First-principles data

Cr1 O8 P2 Sr1 (P-1, no. 2)
functional: r2SCAN+U
average atomic basin volume of strontium from Bader analysis: 17.3 Å^3
average atomic basin volume of chromium from Bader analysis: 7.2 Å^3
average atomic basin volume of phosphorus from Bader analysis: 2.8 Å^3
average atomic basin volume of oxygen from Bader analysis: 15.2 Å^3

Br2 K8 O3 (C2/m, no. 12)
functional: r2SCAN+rVV10
average atomic basin volume of potassium from Bader analysis: 23.3 Å^3
average atomic basin volume of oxygen from Bader analysis: 23.8 Å^3
average atomic basin volume of bromine from Bader analysis: 50.4 Å^3

Sr2MgAg3As4 (P-4m2)
functional: r2SCAN
average atomic basin volume of strontium from Bader analysis: 19.9 Å^3
average atomic basin volume of magnesium from Bader analysis: 6.9 Å^3
average atomic basin volume of silver from Bader analysis: 21.5 Å^3
average atomic basin volume of arsenic from Bader analysis: 28.6 Å^3

Br3 Fr1 Rb2 (P-3m1, no. 164)
functional: r2SCAN+rVV10
average atomic basin volume of francium from Bader analysis: 45.5 Å^3
average atomic basin volume of rubidium from Bader analysis: 30.0 Å^3
average atomic basin volume of bromine from Bader analysis: 48.7 Å^3

Co1 Sn8 Y4 (Pmm2, no. 25)
functional: r2SCAN
average atomic basin volume of yttrium from Bader analysis: 17.3 Å^3
average atomic basin volume of cobalt from Bader analysis: 16.3 Å^3
average atomic basin volume of tin from Bader analysis: 29.9 Å^3

tellurohauchecornite (BiNi9TeS8)
functional: r2SCAN
average atomic basin volume of bismuth from Bader analysis: 21.4 Å^3
average atomic basin volume of nickel from Bader analysis: 10.8 Å^3
average atomic basin volume of tellurium from Bader analysis: 23.9 Å^3
average atomic basin volume of sulfur from Bader analysis: 18.0 Å^3

Al2 Ga1 Sc9 (P4/mmm, no. 123)
functional: r2SCAN
average atomic basin volume of scandium from Bader analysis: 15.9 Å^3
average atomic basin volume of gallium from Bader analysis: 35.1 Å^3
average atomic basin volume of aluminum from Bader analysis: 36.6 Å^3

C20H19F (P-1)
functional: r2SCAN+rVV10
average atomic basin volume of carbon from Bader analysis: 9.8 Å^3
average atomic basin volume of hydrogen from Bader analysis: 6.6 Å^3
average atomic basin volume of fluorine from Bader analysis: 15.3 Å^3

Fe1 Li4 O6 Sb1 (C2, no. 5)
functional: r2SCAN+U
average atomic basin volume of lithium from Bader analysis: 3.0 Å^3
average atomic basin volume of iron from Bader analysis: 7.5 Å^3
average atomic basin volume of antimony from Bader analysis: 8.7 Å^3
average atomic basin volume of oxygen from Bader analysis: 13.9 Å^3

As1 C1 Na3 Ni1 O7 (P21/m, no. 11)
functional: r2SCAN+U
average atomic basin volume of sodium from Bader analysis: 8.5 Å^3
average atomic basin volume of nickel from Bader analysis: 9.5 Å^3
average atomic basin volume of carbon from Bader analysis: 3.5 Å^3
average atomic basin volume of arsenic from Bader analysis: 7.7 Å^3
average atomic basin volume of oxygen from Bader analysis: 15.6 Å^3

Ba2 In1 O6 Ru1 (Fm-3m, no. 225)
functional: r2SCAN
average atomic basin volume of barium from Bader analysis: 21.6 Å^3
average atomic basin volume of indium from Bader analysis: 10.8 Å^3
average atomic basin volume of ruthenium from Bader analysis: 9.6 Å^3
average atomic basin volume of oxygen from Bader analysis: 12.5 Å^3

N1 U1 (R-3m, no. 166)
functional: r2SCAN
average atomic basin volume of uranium from Bader analysis: 17.9 Å^3
average atomic basin volume of nitrogen from Bader analysis: 11.6 Å^3

Ca3 In3 Rh2 (P-62m, no. 189)
functional: r2SCAN
average atomic basin volume of calcium from Bader analysis: 14.5 Å^3
average atomic basin volume of rhodium from Bader analysis: 29.0 Å^3
average atomic basin volume of indium from Bader analysis: 31.1 Å^3

Sn2(SO4)F2·H2O (P21/c, no. 14)
functional: r2SCAN+rVV10
average atomic basin volume of tin from Bader analysis: 22.7 Å^3
average atomic basin volume of hydrogen from Bader analysis: 1.4 Å^3
average atomic basin volume of sulfur from Bader analysis: 3.5 Å^3
average atomic basin volume of oxygen from Bader analysis: 15.6 Å^3
average atomic basin volume of fluorine from Bader analysis: 13.1 Å^3

Rb2HfI2Cl4 (I4/mmm)
functional: r2SCAN+rVV10
average atomic basin volume of rubidium from Bader analysis: 29.7 Å^3
average atomic basin volume of hafnium from Bader analysis: 12.1 Å^3
average atomic basin volume of iodine from Bader analysis: 47.0 Å^3
average atomic basin volume of chlorine from Bader analysis: 33.3 Å^3

Au2 La1 Sr1 (Fm-3m, no. 225)
functional: r2SCAN
average atomic basin volume of strontium from Bader analysis: 18.5 Å^3
average atomic basin volume of lanthanum from Bader analysis: 23.5 Å^3
average atomic basin volume of gold from Bader analysis: 32.8 Å^3

Fr1 Ni1 O2 (C2/m, no. 12)
functional: r2SCAN+U
average atomic basin volume of francium from Bader analysis: 42.0 Å^3
average atomic basin volume of nickel from Bader analysis: 13.0 Å^3
average atomic basin volume of oxygen from Bader analysis: 16.2 Å^3

Ba1 F6 Rh1 (R-3, no. 148)
functional: r2SCAN
average atomic basin volume of barium from Bader analysis: 25.9 Å^3
average atomic basin volume of rhodium from Bader analysis: 10.4 Å^3
average atomic basin volume of fluorine from Bader analysis: 15.1 Å^3

K5SbO5 (C2)
functional: r2SCAN
average atomic basin volume of potassium from Bader analysis: 20.5 Å^3
average atomic basin volume of antimony from Bader analysis: 11.8 Å^3
average atomic basin volume of oxygen from Bader analysis: 17.9 Å^3

CaMnCoP2 (I-4m2)
functional: r2SCAN
average atomic basin volume of calcium from Bader analysis: 13.5 Å^3
average atomic basin volume of manganese from Bader analysis: 11.1 Å^3
average atomic basin volume of cobalt from Bader analysis: 12.4 Å^3
average atomic basin volume of phosphorus from Bader analysis: 21.9 Å^3

Ag2 Bi1 Pd1 (F-43m, no. 216)
functional: r2SCAN
average atomic basin volume of palladium from Bader analysis: 19.0 Å^3
average atomic basin volume of silver from Bader analysis: 17.9 Å^3
average atomic basin volume of bismuth from Bader analysis: 22.3 Å^3

V4CoIr5 (P4/mmm)
functional: r2SCAN
average atomic basin volume of vanadium from Bader analysis: 9.1 Å^3
average atomic basin volume of cobalt from Bader analysis: 9.9 Å^3
average atomic basin volume of iridium from Bader analysis: 17.8 Å^3

Ag3In8Ga (Pm-3m)
functional: r2SCAN
average atomic basin volume of silver from Bader analysis: 22.7 Å^3
average atomic basin volume of indium from Bader analysis: 25.2 Å^3
average atomic basin volume of gallium from Bader analysis: 21.6 Å^3

Rh2 Ti1 Zn1 (Fm-3m, no. 225)
functional: r2SCAN
average atomic basin volume of titanium from Bader analysis: 9.0 Å^3
average atomic basin volume of rhodium from Bader analysis: 17.6 Å^3
average atomic basin volume of zinc from Bader analysis: 11.1 Å^3

PdC10N2H10Cl2 (P-1)
functional: r2SCAN+rVV10
average atomic basin volume of nitrogen from Bader analysis: 12.0 Å^3
average atomic basin volume of hydrogen from Bader analysis: 6.0 Å^3
average atomic basin volume of palladium from Bader analysis: 18.1 Å^3
average atomic basin volume of carbon from Bader analysis: 10.5 Å^3
average atomic basin volume of chlorine from Bader analysis: 31.7 Å^3

Bi2 Fe1 Pd1 Ti2 (I-42d, no. 122)
functional: r2SCAN
average atomic basin volume of titanium from Bader analysis: 12.5 Å^3
average atomic basin volume of iron from Bader analysis: 16.4 Å^3
average atomic basin volume of palladium from Bader analysis: 22.1 Å^3
average atomic basin volume of bismuth from Bader analysis: 28.1 Å^3

H4 Li1 Mn1 O14 P4 (P-1, no. 2)
functional: r2SCAN+U+rVV10
average atomic basin volume of lithium from Bader analysis: 4.0 Å^3
average atomic basin volume of manganese from Bader analysis: 7.8 Å^3
average atomic basin volume of hydrogen from Bader analysis: 1.2 Å^3
average atomic basin volume of phosphorus from Bader analysis: 2.8 Å^3
average atomic basin volume of oxygen from Bader analysis: 15.8 Å^3

Al2 Fe1 Ir2 Ni1 Zr2 (P-4m2, no. 115)
functional: r2SCAN
average atomic basin volume of zirconium from Bader analysis: 12.1 Å^3
average atomic basin volume of iron from Bader analysis: 14.8 Å^3
average atomic basin volume of nickel from Bader analysis: 14.9 Å^3
average atomic basin volume of iridium from Bader analysis: 26.1 Å^3
average atomic basin volume of aluminum from Bader analysis: 7.3 Å^3

Fe4 Ni5 Zn1 (Pmmm, no. 47)
functional: r2SCAN
average atomic basin volume of iron from Bader analysis: 10.7 Å^3
average atomic basin volume of nickel from Bader analysis: 11.8 Å^3
average atomic basin volume of zinc from Bader analysis: 11.2 Å^3

Cu3 Pt1 Zn4 (Pmma, no. 51)
functional: r2SCAN
average atomic basin volume of platinum from Bader analysis: 19.3 Å^3
average atomic basin volume of copper from Bader analysis: 12.5 Å^3
average atomic basin volume of zinc from Bader analysis: 11.8 Å^3

C12H16N6O20Zn (P-1, no. 2)
functional: r2SCAN+rVV10
average atomic basin volume of zinc from Bader analysis: 8.8 Å^3
average atomic basin volume of carbon from Bader analysis: 8.7 Å^3
average atomic basin volume of oxygen from Bader analysis: 15.6 Å^3
average atomic basin volume of nitrogen from Bader analysis: 6.9 Å^3
average atomic basin volume of hydrogen from Bader analysis: 2.7 Å^3

BaAlGe3 (Fmm2)
functional: r2SCAN
average atomic basin volume of barium from Bader analysis: 25.9 Å^3
average atomic basin volume of aluminum from Bader analysis: 11.7 Å^3
average atomic basin volume of germanium from Bader analysis: 26.3 Å^3